Computed values

MgInAlO4 in Imma, -1% uniaxial strain along [001]; SevenNet-0+D3(BJ) (machine-learned potential); cell volume per atom 11.3 Å3/atom